Computed values

thermal ALD of Rh on Rh(111) using Rh(CH2CHCH2)3 and (CH3)2NNH2, doses: 10 Pa for 2 s then 100 Pa for 10 s, with 5 s purges | a mean-field microkinetic model on RPBE//rev-vdW-DF2 (worse than guessing on published processes) (remark: this model missed its lab check; the model has no sink for the precursor's carbon, so any that stays limits growth; no growth of Rh; that may be false, as this functional puts deposition too far uphill) | net Rh growth per cycle at 100 °C: 0.00 atoms/nm² | net Rh growth per cycle at 200 °C: 0.00 atoms/nm² | net Rh growth per cycle at 300 °C: 0.00 atoms/nm² | net Rh growth per cycle at 400 °C: 0.00 atoms/nm²
thermal ALD of RhSi on Si-terminated MnP-type RhSi(011) (axes b < a < c) from Rh(acac)(CO)2, then SiH2Cl2, doses: 10 Pa for 2 s then 100 Pa for 10 s, with 5 s purges, acac: acetylacetonate | a mean-field microkinetic model on optB88-vdW//rev-vdW-DF2 (worse than guessing on published processes) (remark: this model missed its lab check; growth from the precursor alone may be false; the precursor already loosens a ligand as it lands; the model has no sink for the precursor's carbon, so any that stays limits growth; some by-products' volatility is assumed; no growth of RhSi, with solid SiO2 favoured; that may be false, as this functional puts deposition too far uphill; not yet steady) | net Rh growth per cycle at 200 °C: 0.014 atoms/nm² | net Si growth per cycle at 200 °C: 0.014 atoms/nm² | net Rh growth per cycle at 300 °C: 0.0081 atoms/nm² | net Si growth per cycle at 300 °C: 0.0083 atoms/nm²